DFT results

CrTiN2 [Pmm2] / GGA-PBE / volumetric mass density: 6.01 g/cc / cohesive energy: 6.01 eV per atom / Fermi-level density of states: 0.16 per eV per atom